Relaxed structures from a DFT study of these cases:
- a layer of atomic F on the Ru/Si-terminated CsCl-type RuSi(110) surface; 9.6 F atoms/nm²
- subsurface interstitial F under the Ru/Si-terminated CsCl-type RuSi(110) surface
- inward diffusion of F at the Ru/Si-terminated CsCl-type RuSi(110) surface
- outward diffusion of F at the Ru/Si-terminated CsCl-type RuSi(110) surface
- the transition state for diffusion of F into the Ru/Si-terminated CsCl-type RuSi(110) surface

They can include metastable forms, forms that only their symmetry keeps from distorting, and reference structures, such as a clean host or a free molecule. Many lattices were held, and may come from another functional. Learned potentials proposed many of the starting structures, and made any amorphous part.

A slab (7 F, 36 Ru and 36 Si atoms), relaxed in rev-vdW-DF2 with the first 24 atoms held:
79
Lattice="8.7915 0 0 -2.9305 8.2887 0 0 0 23.9" pbc="T T F"
Ru 4.396 0 5.5
Si 1.954 0.691 5.5
Ru -0.488 1.381 5.5
Si 5.861 2.072 5.5
Ru 3.419 2.763 5.5
Si 0.977 3.454 5.5
Ru -1.465 4.144 5.5
Si 4.884 4.835 5.5
Ru 2.442 5.526 5.5
Si 0 6.216 5.5
Ru -2.442 6.907 5.5
Si 3.907 7.598 5.5
Si 0 0 7.572
Ru 6.349 0.691 7.572
Si 3.907 1.381 7.572
Ru 1.465 2.072 7.572
Si -0.977 2.763 7.572
Ru 5.373 3.454 7.572
Si 2.93 4.144 7.572
Ru 0.488 4.835 7.572
Si -1.954 5.526 7.572
Ru 4.396 6.216 7.572
Si 1.954 6.907 7.572
Ru -0.489 7.598 7.572
Ru -0.476 1.386 9.6
Si 5.878 2.077 9.637
Ru 3.418 2.763 9.649
Si 0.961 3.448 9.647
Ru 7.317 4.142 9.614
Si 4.905 4.843 9.649
Ru 2.463 5.534 9.639
Ru -2.442 6.909 9.598
Si 3.929 7.605 9.642
Ru 1.431 8.279 9.64
Si 1.934 0.675 9.657
Si -0.024 6.211 9.658
Ru 6.377 0.709 11.636
Si 3.904 1.41 11.704
Ru 1.411 2.043 11.702
Ru 5.418 3.469 11.711
Si 2.924 4.108 11.703
Ru 0.467 4.812 11.656
Ru 4.498 6.251 11.711
Si 1.943 6.912 11.676
Ru -0.584 7.554 11.73
Si 8.779 0.011 11.799
Si -0.976 2.763 11.769
Si -1.928 5.505 11.821
Ru 4.392 0.019 13.543
Ru 2.454 5.521 13.54
Ru 3.409 2.753 13.623
Ru 8.249 1.305 13.801
Si 0.985 3.425 13.839
Ru -1.39 4.203 13.828
Si 4.85 4.81 13.779
Si 3.836 7.559 13.774
Si 1.976 0.741 13.895
Si 5.848 2.081 13.854
Si 0.06 6.236 13.853
Ru -2.413 6.916 14.042
Ru 1.092 5.018 15.703
Ru 4.103 6.085 15.742
Ru -0.041 7.721 15.719
Ru 6.044 0.56 15.774
Ru 1.554 2.191 15.772
Ru 5.219 3.382 15.782
Si 6.521 5.333 15.936
Si 5.392 8.204 15.929
Si 3.774 1.515 16.582
Si 3.059 3.998 16.707
Si 2.019 6.967 16.809
F 0.422 0.112 17.306
Si 6.737 2.315 17.252
F -0.456 2.773 17.272
F -1.403 5.751 17.272
F 3.654 1.358 18.207
F 2.921 4.082 18.327
F 1.936 6.895 18.424
F 6.482 2.198 18.832

A slab (7 F, 36 Ru and 36 Si atoms), relaxed in rev-vdW-DF2 with the first 24 atoms held:
79
Lattice="8.7915 0 0 -2.9305 8.2887 0 0 0 23.9" pbc="T T F"
Ru 4.396 0 5.5
Si 1.954 0.691 5.5
Ru -0.488 1.381 5.5
Si 5.861 2.072 5.5
Ru 3.419 2.763 5.5
Si 0.977 3.454 5.5
Ru -1.465 4.144 5.5
Si 4.884 4.835 5.5
Ru 2.442 5.526 5.5
Si 0 6.216 5.5
Ru -2.442 6.907 5.5
Si 3.907 7.598 5.5
Si 0 0 7.572
Ru 6.349 0.691 7.572
Si 3.907 1.381 7.572
Ru 1.465 2.072 7.572
Si -0.977 2.763 7.572
Ru 5.373 3.454 7.572
Si 2.93 4.144 7.572
Ru 0.488 4.835 7.572
Si -1.954 5.526 7.572
Ru 4.396 6.216 7.572
Si 1.954 6.907 7.572
Ru -0.489 7.598 7.572
Ru 4.417 0.003 9.647
Si 1.94 0.689 9.637
Ru 8.288 1.377 9.597
Ru 3.443 2.77 9.641
Si 0.956 3.443 9.645
Ru -1.454 4.15 9.617
Si 4.905 4.835 9.648
Si -0.017 6.209 9.644
Ru -2.441 6.907 9.606
Si 3.92 7.606 9.643
Si 5.88 2.083 9.653
Ru 2.401 5.509 9.652
Ru 1.409 2.05 11.645
Ru 6.423 0.717 11.727
Si 3.911 1.351 11.699
Ru 5.46 3.484 11.717
Si 2.926 4.169 11.685
Ru 4.409 6.222 11.652
Si 1.958 6.924 11.73
Ru -0.505 7.574 11.666
Si -2.918 8.285 11.736
Si -0.973 2.758 11.793
Ru 0.387 4.797 11.772
Si 6.821 5.525 11.778
Ru 3.413 2.767 13.523
Ru 4.399 0.005 13.623
Ru 2.447 5.534 13.604
Ru 6.313 6.951 13.725
Si 2.014 0.7 13.794
Si 1.083 3.486 13.806
Si 4.804 4.839 13.825
Si -0.011 6.236 13.808
Si 3.865 7.603 13.801
Ru -0.412 1.457 13.871
Si 5.825 2.045 13.858
Ru 7.175 4.158 14.128
Ru 6.248 0.624 15.738
Ru 1.809 2.15 15.727
Ru 4.833 3.258 15.713
Ru 0.697 4.95 15.716
Ru -0.363 7.628 15.697
Ru 4.291 6.22 15.751
Si -0.487 2.84 15.877
Si -2.878 8.202 15.934
Si 6.345 5.124 16.31
Si 1.987 7.013 16.535
Si 3.942 1.133 16.599
Si 2.827 4.299 16.585
F -1.254 6.01 17.169
F 7.6 2.33 17.274
F 0.106 0.016 17.58
F 6.008 4.237 17.686
F 3.949 1.268 18.224
F 2.888 4.254 18.21
F 1.929 6.876 18.166

A slab (7 F, 36 Ru and 36 Si atoms), relaxed in rev-vdW-DF2 with the first 24 atoms held:
79
Lattice="8.7915 0 0 -2.9305 8.2887 0 0 0 23.9" pbc="T T F"
Ru 4.396 0 5.5
Si 1.954 0.691 5.5
Ru -0.488 1.381 5.5
Si 5.861 2.072 5.5
Ru 3.419 2.763 5.5
Si 0.977 3.454 5.5
Ru -1.465 4.144 5.5
Si 4.884 4.835 5.5
Ru 2.442 5.526 5.5
Si 0 6.216 5.5
Ru -2.442 6.907 5.5
Si 3.907 7.598 5.5
Si 0 0 7.572
Ru 6.349 0.691 7.572
Si 3.907 1.381 7.572
Ru 1.465 2.072 7.572
Si -0.977 2.763 7.572
Ru 5.373 3.454 7.572
Si 2.93 4.144 7.572
Ru 0.488 4.835 7.572
Si -1.954 5.526 7.572
Ru 4.396 6.216 7.572
Si 1.954 6.907 7.572
Ru -0.489 7.598 7.572
Ru 4.416 0.001 9.644
Si 1.933 0.683 9.638
Ru -0.485 1.383 9.611
Si 0.951 3.445 9.646
Ru 7.321 4.142 9.621
Si 4.907 4.844 9.643
Si -0.021 6.202 9.637
Ru -2.441 6.907 9.604
Si 3.931 7.604 9.64
Si 5.887 2.078 9.653
Ru 3.431 2.763 9.668
Ru 2.42 5.507 9.656
Ru 6.434 0.726 11.714
Si 3.906 1.371 11.674
Ru 1.377 2.036 11.718
Si 2.937 4.144 11.689
Ru 0.382 4.791 11.748
Ru 4.448 6.237 11.678
Si 1.964 6.899 11.671
Ru -0.532 7.57 11.668
Si 7.817 2.751 11.787
Ru 5.475 3.498 11.761
Si 6.83 5.543 11.779
Si 5.862 8.276 11.778
Ru 3.411 2.754 13.539
Ru 2.444 5.517 13.544
Ru 1.48 8.275 13.526
Si 2.055 0.709 13.748
Si 5.766 2.043 13.772
Si 0.055 6.221 13.787
Ru 6.321 6.982 13.835
Si 0.971 3.457 13.854
Si 4.892 4.867 13.873
Si 3.905 7.531 13.853
Ru 8.259 1.414 14.017
Ru -1.467 4.226 14.198
Ru 5.901 0.496 15.711
Ru 1.864 2.173 15.724
Ru 4.901 3.26 15.728
Ru 0.988 4.982 15.734
Ru -0.18 7.675 15.713
Ru 3.838 5.98 15.77
Si 0.507 0.169 15.91
Si 7.207 2.529 15.936
Si -1.325 5.645 16.357
Si 3.871 1.313 16.804
Si 2.887 4.092 16.875
Si 1.915 6.907 16.872
F 5.96 5.701 17.078
F 5.464 8.23 17.25
F -0.893 2.564 17.403
F -0.595 5.048 17.729
F 3.913 1.338 18.425
F 2.893 4.047 18.49
F 1.908 6.905 18.488

A slab (7 F, 36 Ru and 36 Si atoms), relaxed in rev-vdW-DF2 with the first 24 atoms held:
79
Lattice="8.7915 0 0 -2.9305 8.2887 0 0 0 23.9" pbc="T T F"
Ru 4.396 0 5.5
Si 1.954 0.691 5.5
Ru -0.488 1.381 5.5
Si 5.861 2.072 5.5
Ru 3.419 2.763 5.5
Si 0.977 3.454 5.5
Ru -1.465 4.144 5.5
Si 4.884 4.835 5.5
Ru 2.442 5.526 5.5
Si 0 6.216 5.5
Ru -2.442 6.907 5.5
Si 3.907 7.598 5.5
Si 0 0 7.572
Ru 6.349 0.691 7.572
Si 3.907 1.381 7.572
Ru 1.465 2.072 7.572
Si -0.977 2.763 7.572
Ru 5.373 3.454 7.572
Si 2.93 4.144 7.572
Ru 0.488 4.835 7.572
Si -1.954 5.526 7.572
Ru 4.396 6.216 7.572
Si 1.954 6.907 7.572
Ru -0.489 7.598 7.572
Si 1.933 0.683 9.648
Ru -0.48 1.384 9.613
Si 5.877 2.078 9.648
Ru 3.419 2.764 9.649
Si 0.96 3.448 9.637
Ru 7.314 4.141 9.6
Ru 2.476 5.536 9.64
Si -0.021 6.21 9.642
Ru -2.442 6.906 9.598
Ru 1.444 8.281 9.639
Si 4.904 4.851 9.657
Si 3.932 7.604 9.658
Ru 0.461 4.817 11.636
Ru 6.371 0.714 11.656
Si 3.914 1.417 11.703
Ru 1.419 2.058 11.712
Ru 5.426 3.482 11.701
Si 2.934 4.117 11.704
Ru 4.491 6.261 11.73
Si 1.966 6.902 11.677
Ru -0.589 7.564 11.71
Si 8.766 0.021 11.821
Si 7.813 2.763 11.769
Si -1.942 5.516 11.797
Ru 4.384 0.004 13.541
Ru 2.446 5.507 13.545
Ru 3.428 2.774 13.623
Si 1.989 0.716 13.778
Ru 8.228 1.324 13.827
Si 5.853 2.099 13.836
Ru -1.414 4.222 13.798
Si 0.071 6.255 13.773
Si 0.989 3.445 13.853
Si 4.862 4.786 13.894
Si 3.847 7.579 13.856
Ru 6.324 6.902 14.039
Ru 5.747 0.513 15.706
Ru 3.963 6.099 15.719
Ru -0.194 7.731 15.742
Ru 1.618 2.145 15.779
Ru 5.284 3.333 15.768
Ru 0.788 4.964 15.773
Si 0.317 0.193 15.935
Si -1.488 5.612 15.928
Si 3.064 4.016 16.572
Si 3.777 1.531 16.705
Si 1.895 6.843 16.801
F 7.295 2.754 17.274
Si 0.102 3.21 17.253
F 6.412 5.416 17.305
F 5.317 8.062 17.275
F 3.191 4.174 18.197
F 3.907 1.447 18.325
F 1.973 6.918 18.416
F 0.362 3.324 18.833

A slab (7 F, 36 Ru and 36 Si atoms), relaxed in rev-vdW-DF2 with the first 24 atoms held:
79
Lattice="8.7915 0 0 -2.9305 8.2887 0 0 0 23.9" pbc="T T F"
Ru 4.396 0 5.5
Si 1.954 0.691 5.5
Ru -0.488 1.381 5.5
Si 5.861 2.072 5.5
Ru 3.419 2.763 5.5
Si 0.977 3.454 5.5
Ru -1.465 4.144 5.5
Si 4.884 4.835 5.5
Ru 2.442 5.526 5.5
Si 0 6.216 5.5
Ru -2.442 6.907 5.5
Si 3.907 7.598 5.5
Si 0 0 7.572
Ru 6.349 0.691 7.572
Si 3.907 1.381 7.572
Ru 1.465 2.072 7.572
Si -0.977 2.763 7.572
Ru 5.373 3.454 7.572
Si 2.93 4.144 7.572
Ru 0.488 4.835 7.572
Si -1.954 5.526 7.572
Ru 4.396 6.216 7.572
Si 1.954 6.907 7.572
Ru -0.489 7.598 7.572
Ru 4.42 0.009 9.645
Si 1.934 0.681 9.645
Ru 8.3 1.376 9.607
Si 0.961 3.451 9.648
Ru -1.467 4.148 9.594
Ru 2.446 5.523 9.623
Si -0.017 6.201 9.636
Ru -2.43 6.905 9.6
Si 5.885 2.087 9.666
Ru 3.389 2.755 9.651
Si 4.901 4.842 9.661
Si 3.94 7.597 9.669
Ru 5.426 3.417 11.643
Ru 0.451 4.81 11.647
Ru 4.421 6.274 11.647
Ru 6.441 0.722 11.74
Si 3.924 1.356 11.67
Ru 1.36 2.032 11.722
Si 2.966 4.167 11.749
Si 1.941 6.91 11.659
Ru -0.533 7.567 11.674
Si 7.803 2.775 11.78
Si 6.809 5.505 11.802
Si 5.857 8.267 11.794
Ru 3.417 2.652 13.589
Ru 2.357 5.608 13.599
Ru 1.474 8.277 13.58
Si 2.046 0.718 13.767
Si 1.11 3.488 13.784
Si 5.856 2.112 13.857
Ru -1.285 4.115 13.869
F 4.698 4.771 13.895
Si 0.073 6.254 13.864
Ru -2.341 7.02 13.895
Si 3.923 7.575 13.883
Ru 8.222 1.354 14.081
Si 5.801 5.096 15.231
Ru 5.719 0.498 15.743
Ru 1.751 2.167 15.779
Ru 3.647 6.034 15.83
Ru 4.613 3.075 15.86
Ru 0.835 4.94 15.867
Ru -0.158 7.739 15.866
Si 0.494 0.12 15.983
Si -0.507 2.979 15.976
Si 2.754 4.079 17.011
Si 1.913 6.962 17.037
Si 3.753 1.27 17.055
F 7.303 2.645 17.246
Si -0.603 5.997 17.266
F 5.402 8.056 17.267
F -1.663 5.642 18.419
F 2.745 4.062 18.631
F 3.787 1.303 18.672
F 1.934 6.955 18.663

A slab (7 F, 36 Ru and 36 Si atoms), relaxed in rev-vdW-DF2 with the first 24 atoms held:
79
Lattice="8.7915 0 0 -2.9305 8.2887 0 0 0 23.9" pbc="T T F"
Ru 4.396 0 5.5
Si 1.954 0.691 5.5
Ru -0.488 1.381 5.5
Si 5.861 2.072 5.5
Ru 3.419 2.763 5.5
Si 0.977 3.454 5.5
Ru -1.465 4.144 5.5
Si 4.884 4.835 5.5
Ru 2.442 5.526 5.5
Si 0 6.216 5.5
Ru -2.442 6.907 5.5
Si 3.907 7.598 5.5
Si 0 0 7.572
Ru 6.349 0.691 7.572
Si 3.907 1.381 7.572
Ru 1.465 2.072 7.572
Si -0.977 2.763 7.572
Ru 5.373 3.454 7.572
Si 2.93 4.144 7.572
Ru 0.488 4.835 7.572
Si -1.954 5.526 7.572
Ru 4.396 6.216 7.572
Si 1.954 6.907 7.572
Ru -0.489 7.598 7.572
Si 1.934 0.688 9.65
Ru 8.292 1.377 9.641
Si 5.871 2.086 9.648
Ru -1.461 4.144 9.613
Si 4.903 4.852 9.617
Ru 2.398 5.512 9.627
Ru -2.439 6.915 9.578
Si 3.923 7.62 9.642
Ru 4.414 0.017 9.651
Ru 3.441 2.77 9.656
Si 0.96 3.432 9.67
Si -0.031 6.215 9.656
Ru 4.414 6.244 11.592
Ru -0.533 7.557 11.637
Ru 6.367 0.738 11.74
Ru 1.425 2.092 11.692
Ru 5.483 3.513 11.727
Si 2.951 4.124 11.661
Ru 0.399 4.799 11.738
Si 6.818 5.553 11.719
Si 1.946 6.872 11.655
Si 3.842 1.261 11.787
Si -0.953 2.752 11.811
Si 0.027 0.084 11.853
Ru 2.5 5.492 13.543
Ru 3.51 2.758 13.587
Si 0 6.266 13.724
Ru 6.226 6.824 13.705
Ru 1.477 8.115 13.673
Si 5.962 2.287 13.849
Si 1.126 3.422 13.846
Si 4.832 4.839 13.755
Si 3.868 7.66 13.771
Ru 8.205 1.487 13.995
Ru -1.278 4.288 14.215
Si 2.829 0.885 14.968
F -1.581 8.204 15.186
Ru 5.834 0.785 15.738
Ru 4.167 6.311 15.719
Ru 5.067 3.51 15.804
Ru 1.313 5.443 15.811
Ru 2.084 2.765 16.016
Si 6.372 5.526 15.963
Si -0.178 3.391 16.13
Si 7.94 0.178 16.316
Ru 0.452 7.788 16.689
Si 3.227 4.511 17.052
F -1.431 6.248 17.113
Si 4.179 1.694 17.24
Si 2.564 7.196 17.261
F -0.983 3.216 17.541
F 0.09 0.413 17.609
F 3.299 4.563 18.67
F 4.399 1.923 18.83
F 2.926 7.275 18.833

A slab (7 F, 36 Ru and 36 Si atoms), relaxed in rev-vdW-DF2 with the first 24 atoms held:
79
Lattice="8.7915 0 0 -2.9305 8.2887 0 0 0 23.9" pbc="T T F"
Ru 4.396 0 5.5
Si 1.954 0.691 5.5
Ru -0.488 1.381 5.5
Si 5.861 2.072 5.5
Ru 3.419 2.763 5.5
Si 0.977 3.454 5.5
Ru -1.465 4.144 5.5
Si 4.884 4.835 5.5
Ru 2.442 5.526 5.5
Si 0 6.216 5.5
Ru -2.442 6.907 5.5
Si 3.907 7.598 5.5
Si 0 0 7.572
Ru 6.349 0.691 7.572
Si 3.907 1.381 7.572
Ru 1.465 2.072 7.572
Si -0.977 2.763 7.572
Ru 5.373 3.454 7.572
Si 2.93 4.144 7.572
Ru 0.488 4.835 7.572
Si -1.954 5.526 7.572
Ru 4.396 6.216 7.572
Si 1.954 6.907 7.572
Ru -0.489 7.598 7.572
Ru 8.292 1.385 9.6
Si 5.879 2.088 9.636
Ru 3.414 2.764 9.624
Ru -1.462 4.142 9.594
Si 4.9 4.837 9.649
Ru -2.439 6.913 9.607
Si 3.926 7.608 9.645
Ru 1.441 8.279 9.646
Si 1.921 0.693 9.67
Si 0.96 3.447 9.662
Ru 2.471 5.532 9.651
Si -0.023 6.201 9.667
Ru 5.411 3.478 11.646
Ru 0.434 4.87 11.646
Ru 6.395 0.722 11.674
Si 3.921 1.38 11.658
Ru 1.439 2.015 11.652
Ru 4.499 6.255 11.722
Si 1.937 6.933 11.671
Ru -0.582 7.566 11.74
Si 0.002 0.02 11.795
Si -0.948 2.784 11.804
Si 2.89 4.121 11.752
Si -1.943 5.515 11.776
Ru 4.388 0.014 13.579
Ru 3.508 2.681 13.597
Ru 2.445 5.638 13.589
Si 4.752 4.801 13.783
Si 3.815 7.572 13.768
Si 1.935 0.712 13.876
Ru 8.199 1.27 13.9
Si 5.789 2.033 13.865
F 1.158 3.518 13.935
Ru 7.146 4.176 13.871
Si 0.003 6.179 13.852
Ru -2.37 6.934 14.082
Si 0.03 3.181 15.258
Ru 0.133 7.791 15.737
Ru 2.204 2.253 15.817
Ru 4.1 6.118 15.78
Ru 6.008 0.547 15.871
Ru 5.021 3.346 15.867
Ru 1.233 5.213 15.852
Si 6.361 5.309 15.978
Si 5.356 8.166 15.987
Si 3.93 1.326 17.037
Si 3.098 4.205 17.003
Si 2.095 7.014 17.055
F 0.447 0.226 17.272
Si 6.434 2.28 17.286
F -1.452 5.641 17.251
F 7.44 2.614 18.49
F 3.097 4.22 18.623
F 3.918 1.338 18.663
F 2.055 6.975 18.671

A slab (7 F, 36 Ru and 36 Si atoms), relaxed in rev-vdW-DF2 with the first 24 atoms held:
79
Lattice="8.7915 0 0 -2.9305 8.2887 0 0 0 23.9" pbc="T T F"
Ru 4.396 0 5.5
Si 1.954 0.691 5.5
Ru -0.488 1.381 5.5
Si 5.861 2.072 5.5
Ru 3.419 2.763 5.5
Si 0.977 3.454 5.5
Ru -1.465 4.144 5.5
Si 4.884 4.835 5.5
Ru 2.442 5.526 5.5
Si 0 6.216 5.5
Ru -2.442 6.907 5.5
Si 3.907 7.598 5.5
Si 0 0 7.572
Ru 6.349 0.691 7.572
Si 3.907 1.381 7.572
Ru 1.465 2.072 7.572
Si -0.977 2.763 7.572
Ru 5.373 3.454 7.572
Si 2.93 4.144 7.572
Ru 0.488 4.835 7.572
Si -1.954 5.526 7.572
Ru 4.396 6.216 7.572
Si 1.954 6.907 7.572
Ru -0.489 7.598 7.572
Ru -0.487 1.386 9.589
Si 5.869 2.085 9.634
Ru 3.413 2.764 9.605
Ru -1.465 4.146 9.611
Si 4.892 4.83 9.63
Ru 6.339 6.909 9.633
Si 3.92 7.613 9.631
Ru 1.436 8.28 9.623
Si 1.932 0.702 9.669
Si 0.971 3.439 9.668
Ru 2.471 5.532 9.656
Si -0.013 6.209 9.686
Ru 6.373 0.715 11.605
Ru 5.349 3.479 11.632
Si 3.891 1.396 11.677
Ru 1.451 2.033 11.654
Ru 0.45 4.847 11.665
Ru 4.454 6.243 11.743
Si 1.932 6.914 11.697
Ru -0.528 7.575 11.723
Si -0.918 2.76 11.768
Si 2.84 4.114 11.774
Si -1.954 5.534 11.761
Si -2.912 8.279 11.77
Ru 4.489 0.056 13.612
Ru 3.464 2.74 13.647
Ru 8.295 1.227 13.738
Ru 7.186 4.178 13.71
Ru 2.434 5.594 13.681
Si 5.87 2.084 13.823
Si 4.832 4.799 13.769
Si 0.098 6.246 13.825
Si 3.933 7.562 13.763
Si 2.05 0.775 14.121
Ru -2.205 6.961 14.051
Si 1.765 3.753 14.96
F 0.071 3.351 15.052
Ru 6.326 0.641 15.789
Ru 5.259 3.388 15.844
Ru 4.36 6.177 15.774
Si 6.582 5.338 15.893
Si 5.637 8.233 15.9
Ru 0.813 7.862 15.961
Ru 2.511 2.039 16.305
Ru 1.495 5.392 16.562
Si 6.974 2.46 16.978
F -0.942 5.515 16.992
F 0.778 0.457 17.139
Si 4.497 1.437 17.237
Si 3.412 4.192 17.214
Si 2.753 7.187 17.281
F -0.654 2.855 18.012
F 4.724 1.483 18.847
F 3.773 4.3 18.798
F 3.008 7.278 18.874

A slab (7 F, 36 Ru and 36 Si atoms), relaxed in rev-vdW-DF2 with the first 24 atoms held:
79
Lattice="8.7915 0 0 -2.9305 8.2887 0 0 0 23.9" pbc="T T F"
Ru 4.396 0 5.5
Si 1.954 0.691 5.5
Ru -0.488 1.381 5.5
Si 5.861 2.072 5.5
Ru 3.419 2.763 5.5
Si 0.977 3.454 5.5
Ru -1.465 4.144 5.5
Si 4.884 4.835 5.5
Ru 2.442 5.526 5.5
Si 0 6.216 5.5
Ru -2.442 6.907 5.5
Si 3.907 7.598 5.5
Si 0 0 7.572
Ru 6.349 0.691 7.572
Si 3.907 1.381 7.572
Ru 1.465 2.072 7.572
Si -0.977 2.763 7.572
Ru 5.373 3.454 7.572
Si 2.93 4.144 7.572
Ru 0.488 4.835 7.572
Si -1.954 5.526 7.572
Ru 4.396 6.216 7.572
Si 1.954 6.907 7.572
Ru -0.489 7.598 7.572
Ru -0.473 1.383 9.588
Ru 3.425 2.763 9.643
Ru -1.458 4.148 9.606
Ru -2.435 6.912 9.587
Si 3.922 7.609 9.643
Ru 1.451 8.277 9.621
Si 1.944 0.68 9.652
Si 5.894 2.094 9.664
Si 0.945 3.444 9.671
Si 4.925 4.839 9.665
Ru 2.401 5.507 9.651
Si -0.017 6.209 9.67
Si 0.053 0 11.624
Ru 6.36 0.769 11.604
Ru 4.453 6.174 11.604
Si 3.924 1.421 11.668
Ru 1.393 2.046 11.71
Ru 5.456 3.491 11.727
Si 2.97 4.127 11.667
Si 2.02 6.926 11.728
Ru -0.524 7.565 11.684
Ru 0.394 4.8 11.77
Si 7.806 2.745 11.893
Si 6.825 5.554 11.899
F 4.354 7.793 13.537
Ru 4.31 0.05 13.574
Ru 3.417 2.769 13.576
Ru 2.43 5.431 13.597
Si 5.831 2.047 13.946
Si 1.048 3.476 13.872
Si 4.857 4.883 13.917
Si 0.098 6.222 13.865
Si 2.007 0.757 13.968
Ru 7.215 4.13 14.033
Ru -0.346 1.535 14.109
Ru -2.198 6.942 14.065
Si 3.161 7.337 14.61
Ru 4.802 3.287 15.787
Ru 1.895 2.264 15.861
Ru 0.718 4.942 15.861
Ru 0.021 7.728 15.882
Ru 6.021 0.741 16.036
Si -0.515 2.955 16.038
Si -1.479 5.755 16.029
Ru 4.274 6.027 16.027
Si 5.498 8.206 16.007
Si 2.839 4.241 16.909
Si 3.843 1.397 16.971
Si 2.034 6.796 16.979
F 7.354 2.569 17.368
F 6.345 5.488 17.365
F 0.303 0.171 17.484
F 2.958 4.182 18.533
F 3.913 1.432 18.589
F 2.092 6.919 18.597

A slab (7 F, 36 Ru and 36 Si atoms), relaxed in rev-vdW-DF2 with the first 24 atoms held:
79
Lattice="8.7915 0 0 -2.9305 8.2887 0 0 0 23.9" pbc="T T F"
Ru 4.396 0 5.5
Si 1.954 0.691 5.5
Ru -0.488 1.381 5.5
Si 5.861 2.072 5.5
Ru 3.419 2.763 5.5
Si 0.977 3.454 5.5
Ru -1.465 4.144 5.5
Si 4.884 4.835 5.5
Ru 2.442 5.526 5.5
Si 0 6.216 5.5
Ru -2.442 6.907 5.5
Si 3.907 7.598 5.5
Si 0 0 7.572
Ru 6.349 0.691 7.572
Si 3.907 1.381 7.572
Ru 1.465 2.072 7.572
Si -0.977 2.763 7.572
Ru 5.373 3.454 7.572
Si 2.93 4.144 7.572
Ru 0.488 4.835 7.572
Si -1.954 5.526 7.572
Ru 4.396 6.216 7.572
Si 1.954 6.907 7.572
Ru -0.489 7.598 7.572
Ru 8.282 1.357 9.581
Si 0.962 3.45 9.619
Ru 7.301 4.125 9.606
Ru 2.481 5.552 9.602
Si -0.027 6.229 9.636
Ru -2.427 6.894 9.62
Ru 4.388 0.014 9.66
Si 1.917 0.673 9.681
Si 5.863 2.083 9.666
Ru 3.453 2.781 9.665
Si 4.899 4.84 9.685
Si 3.932 7.594 9.675
Ru 0.496 4.897 11.525
Ru 1.406 2.022 11.621
Si 7.802 2.671 11.565
Ru 6.407 0.689 11.744
Si 3.872 1.39 11.718
Si 2.853 4.186 11.71
Ru 4.45 6.209 11.712
Si 1.89 6.989 11.69
Ru 5.495 3.482 11.819
Si -1.949 5.532 11.838
Ru -0.559 7.578 11.755
Si 5.858 8.267 11.934
F 0.043 3.716 13.435
Ru 3.371 2.826 13.578
Ru 2.41 5.704 13.586
Ru 4.352 0.094 13.658
Si 1.927 0.814 13.904
Si 4.741 4.899 13.905
Ru 6.355 6.797 13.944
Si 3.78 7.716 13.934
Si 5.713 2.077 13.972
Si 0.013 6.413 14.041
Ru 8.285 1.243 14.059
Si 1.445 3.828 14.44
Ru 6.973 4.012 14.537
Ru 6.085 0.759 15.924
Ru 4.614 3.386 15.905
Ru 4.046 6.253 15.86
Ru -0.368 7.848 15.851
Ru 1.708 2.236 15.966
Si 5.512 8.114 16.036
Ru 0.545 5.129 16.057
Si -0.599 2.857 16.203
Si 6.144 5.277 16.289
Si 1.852 7.155 16.767
Si 3.882 1.325 16.858
Si 2.698 4.395 16.967
F 0.515 0.044 17.452
F 7.594 2.477 17.684
F -1.772 5.534 17.656
F 1.786 7.074 18.401
F 3.73 1.396 18.479
F 2.673 4.365 18.589

A slab (7 F, 36 Ru and 36 Si atoms), relaxed in rev-vdW-DF2 with the first 24 atoms held:
79
Lattice="8.7915 0 0 -2.9305 8.2887 0 0 0 23.9" pbc="T T F"
Ru 4.396 0 5.5
Si 1.954 0.691 5.5
Ru -0.488 1.381 5.5
Si 5.861 2.072 5.5
Ru 3.419 2.763 5.5
Si 0.977 3.454 5.5
Ru -1.465 4.144 5.5
Si 4.884 4.835 5.5
Ru 2.442 5.526 5.5
Si 0 6.216 5.5
Ru -2.442 6.907 5.5
Si 3.907 7.598 5.5
Si 0 0 7.572
Ru 6.349 0.691 7.572
Si 3.907 1.381 7.572
Ru 1.465 2.072 7.572
Si -0.977 2.763 7.572
Ru 5.373 3.454 7.572
Si 2.93 4.144 7.572
Ru 0.488 4.835 7.572
Si -1.954 5.526 7.572
Ru 4.396 6.216 7.572
Si 1.954 6.907 7.572
Ru -0.489 7.598 7.572
Ru 8.291 1.362 9.609
Ru 3.377 2.743 9.639
Si 0.972 3.432 9.628
Ru 7.324 4.139 9.612
Si 4.882 4.844 9.637
Ru 2.476 5.554 9.594
Si -0.007 6.224 9.62
Ru -2.434 6.917 9.619
Ru 4.413 0.015 9.698
Si 1.929 0.681 9.703
Si 5.862 2.081 9.652
Si 3.923 7.599 9.679
Ru 0.544 4.872 11.52
Si 7.81 2.687 11.583
Ru 5.356 3.507 11.64
Si 6.749 5.59 11.648
Si 2.928 4.122 11.686
Ru 4.394 6.264 11.705
Si 3.949 1.309 11.755
Ru 1.373 2.047 11.77
Si 1.931 6.897 11.754
Ru -0.538 7.556 11.769
Ru 6.446 0.76 11.853
Si -2.918 8.254 11.993
F -0.862 3.883 12.965
Ru 3.499 2.708 13.584
Ru 2.395 5.43 13.58
Ru 1.488 8.24 13.709
Si 2.03 0.569 13.921
Si 4.873 4.698 13.882
Ru 6.325 6.717 13.907
Si 3.835 7.501 13.886
Si 5.93 1.968 14.033
Si 1.246 3.294 14.011
Si 0.058 6.235 13.991
Ru -0.332 1.254 14.249
Ru 7.115 3.978 14.93
Ru 0.916 4.84 15.846
Ru 4.057 5.942 15.806
Ru 6.196 0.492 15.922
Ru 1.997 2.039 15.874
Ru 4.735 3.011 15.914
Ru -0.34 7.556 15.874
Si 5.522 7.819 16.042
Si -0.269 2.726 16.309
Si 5.97 4.883 16.724
Si 1.927 6.922 16.737
Si 3.977 1.001 16.925
Si 2.889 4.061 16.989
F -2.273 7.927 17.388
F -0.683 2.292 17.823
F 6.553 5.117 18.208
F 1.87 6.739 18.364
F 3.8 1.055 18.542
F 2.842 4.053 18.604
